Computed values

atomic F/Ir(111), clean surface, adsorbate surface density 0.98 × 10¹⁸ m⁻² by RPBE (remark: the same calculation in r2SCAN+rVV10 missed its lab check) → adsorption energy (negative if bound) -3.18 eV, adsorption energy (against half a free F2 molecule) -2.19 eV
AlEt3 adsorbed on α-cristobalite SiO2(101) with 2.4 OSiMe3 and 2.4 OH per nm², coverage 0.61 × 10¹⁴ cm⁻², molecular state by RPBE-D3//r2SCAN+rVV10 (remark: not checked against measurements; distant slab atoms move, so it may depend on the cell's size; one of several forms of this termination; counts from the monomer, though the vapour can be largely dimers) → adsorption energy (negative if bound) -0.72 eV
aniline adsorbed on clean Pd(111), coverage 0.95 × 10¹⁴ cm⁻², molecular state by rev-vdW-DF2 (remark: the same calculation in r2SCAN+rVV10 missed its lab check) → adsorption energy (negative if bound) -2.22 eV
HF* on F-precovered Mo(321), 10.8 F nm⁻², surface cell area 1.11 nm² by optB88-vdW//rev-vdW-DF2 (remark: the same calculation in rev-vdW-DF2 missed its lab check on clean surfaces) → adsorption energy (negative if bound) -0.29 eV
BuOH adsorbed on hydroxylated α-Al2O3(0001), with 15.3 bridging OH per nm², coverage 0.73 × 10¹⁴ cm⁻², molecular state by ωB97M-V//r2SCAN+rVV10 (remark: not checked against measurements) → adsorption energy (negative if bound) -0.94 eV
CH3CHCH2/CoSi2(111) (Si-terminated) by optB88-vdW//rev-vdW-DF2 (remark: the same calculation in rev-vdW-DF2 missed its lab check) → adsorption energy (negative if bound) -0.53 eV, formation energy (against CH4(g) and H2(g)) 2.27 eV
H2O adsorbed on Ru(0001) by r2SCAN+rVV10//rev-vdW-DF2 (remark: the same calculation in rev-vdW-DF2 missed its lab check) → adsorption energy (negative if bound) -0.74 eV
AlCl3 adsorbed on Si(100)-(2×1), with one Cl on each dimer atom, coverage 0.85 per nm², intact by CCSD(T)-corrected RPA+rSE//r2SCAN+rVV10 (remark: not checked against measurements; counts from the monomer, though the vapour can be largely dimers) → adsorption energy (negative if bound) -0.46 eV
ZnEt2 adsorbed on fluorinated rutile TiO2(110), with 5.2 terminal F and 5.2 bridging F per nm², coverage 0.87 × 10¹⁴ cm⁻², molecular state by rev-vdW-DF2//r2SCAN+rVV10 (remark: not checked against measurements; the program warned about an electronic state; the gap nearly closes, so it's sensitive to the cell and method; depends on the slab's thickness; the surface is metastable, as it has a lower form; at best metastable, as a reacted form is lower in r2SCAN+rVV10) → adsorption energy (negative if bound) -1.08 eV
Ni(EtCp)2 adsorbed on Ni/Si-terminated NiSi(111) by rev-vdW-DF2 (remark: this method missed its lab check) → adsorption energy (negative if bound) -2.15 eV, formation energy (against Ni(s), CH4(g) and H2(g)) 12.97 eV
SiCl4 adsorbed on the clean W(110) surface, coverage 0.88 × 10¹⁴ cm⁻², molecular state by RPA@PBEsol//r2SCAN+rVV10 (remark: not checked against measurements; at best metastable, as a reacted form is lower in r2SCAN+rVV10) → adsorption energy (negative if bound) -0.40 eV
CH3 adsorbed on Ru/Si-terminated CsCl-type RuSi(110) by rev-vdW-DF2 (remark: this method missed its lab check) → adsorption energy (negative if bound) -1.84 eV, formation energy (against CH4(g) and H2(g)) 0.62 eV
H2O2 adsorbed on amorphous Si3N4 with 4.3 NH2 and 4.3 NH per nm², coverage 0.86 × 10¹⁴ cm⁻², molecular state by rev-vdW-DF2//r2SCAN+rVV10 (remark: not checked against measurements; one small patch, and a learned potential made the glass; the surface is metastable, as it has a lower form) → adsorption energy (negative if bound) -0.96 eV
EtCOOH adsorbed on amorphous Si2N2O with 1.7 NH2, 3.4 OH and 3.4 NH per nm², coverage 0.85 per nm², intact by ωB97M-V//r2SCAN+rVV10 (remark: not checked against measurements; one small patch, and a learned potential made the glass; the surface is metastable, as it has a lower form) → adsorption energy (negative if bound) -0.95 eV
atomic N adsorbed on TiN(111), with a full layer of O in the places of the next N, and H on one O in three, adsorbate surface density 1.08 × 10¹⁸ m⁻² by rev-vdW-DF2 (remark: not checked against measurements; an idealized termination; a bond of the surface opens) → adsorption energy (negative if bound) -5.31 eV, adsorption energy (against half a free N2 molecule) -0.15 eV
atomic O adsorbed on bare RuO2(110), coverage 0.85 per nm² by rev-vdW-DF2 (remark: the same calculation in r2SCAN+rVV10 missed its lab check; may include a change of the slab's magnetic state) → adsorption energy (negative if bound) -4.28 eV, adsorption energy (against half a free O2 molecule) -1.19 eV
SiH4 on a free-standing WSe2 monolayer, coverage 0.66 × 10¹⁴ cm⁻², molecular state by ωB97M-V//r2SCAN+rVV10 (remark: not checked against measurements) → adsorption energy (negative if bound) -0.23 eV
SiMe4 adsorbed on Si0.5Ge0.5(100)-(2×1), with one Cl on each dimer atom, coverage 0.82 × 10¹⁴ cm⁻², molecular state by HSE06-D3//r2SCAN+rVV10 (remark: not checked against measurements; one random arrangement of the alloy) → adsorption energy (negative if bound) -0.33 eV
pyridine adsorbed on fluorinated monoclinic HfO2(-111), with 18.3 F per nm², coverage 0.76 × 10¹⁴ cm⁻², molecular state by rev-vdW-DF2//r2SCAN+rVV10 (remark: not checked against measurements; the surface is metastable, as it has a lower form; a bond of the surface opens) → adsorption energy (negative if bound) -1.21 eV
HfCp(NMe2)3 adsorbed on bare α-MoO3(010), coverage 0.77 × 10¹⁴ cm⁻², molecular state by r2SCAN+rVV10 (remark: not checked against measurements; the gap nearly closes, so it's sensitive to the cell and method) → adsorption energy (negative if bound) -1.43 eV
(benzene)(1,3-cyclohexadiene)ruthenium adsorbed on Co(0001), with a full layer of H in fcc hollows, coverage 1.19 × 10¹⁴ cm⁻², molecular state by vdW-DF2 (remark: not checked against measurements) → adsorption energy (negative if bound) -0.62 eV
SiH2I2 on the Si-terminated C49-TiSi2(021) surface (a < c < b) by RPBE//rev-vdW-DF2 (remark: the same calculation in rev-vdW-DF2 missed its lab check) → adsorption energy (negative if bound) 0.23 eV, formation energy (against HI(g), SiH4(g) and H2(g)) -1.00 eV
distorted cubic TaN(100), bare, with adsorbed COS, coverage 0.65 × 10¹⁴ cm⁻², molecular state by vdW-DF2 (remark: the same calculation in r2SCAN+rVV10 missed its lab check; the clean slab has a lower form in this method; the thin slab distorts; the surface is metastable, as it has a lower form; a bond of the surface opens) → adsorption energy (negative if bound) -2.08 eV
atomic N adsorbed on a free monolayer of h-BN, adsorbate surface density 0.74 × 10¹⁸ m⁻² by rev-vdW-DF2//r2SCAN+rVV10 (remark: not checked against measurements) → adsorption energy (negative if bound) -0.53 eV, adsorption energy (against half a free N2 molecule) 4.62 eV
HF adsorbed on Si-terminated NiSi2(111) by rev-vdW-DF2 (remark: this method missed its lab check) → adsorption energy (negative if bound) -0.19 eV
HfCl4 on the clean bixbyite Y2O3(111) surface, coverage 0.52 × 10¹⁴ cm⁻², molecular state by ωB97M-V//r2SCAN+rVV10 (remark: not checked against measurements; at best metastable, as a reacted form is lower in r2SCAN+rVV10) → adsorption energy (negative if bound) -4.02 eV
Al(CH3CH(CH2)CH3)2(CH3O) adsorbed on Al-terminated Al3Ta(110) by r2SCAN+rVV10//rev-vdW-DF2 (remark: the same calculation in rev-vdW-DF2 missed its lab check; a bond is so stretched that an adsorbate may be little more than its pieces; some starts fell apart, so it may be short-lived) → adsorption energy (negative if bound) -2.55 eV, formation energy (against Al(s), CH4(g), H2O(g) and H2(g)) 3.75 eV
MoOCl4 adsorbed on hydroxylated monoclinic ZrO2(-111), with 4.5 bridging OH per nm², coverage 0.75 per nm², intact by rev-vdW-DF2//r2SCAN+rVV10 (remark: not checked against measurements; a bond of the surface opens) → adsorption energy (negative if bound) -2.03 eV
aniline adsorbed on bare GaN(10-10), coverage 1.01 per nm², intact by r2SCAN+rVV10 (remark: not checked against measurements) → adsorption energy (negative if bound) -2.03 eV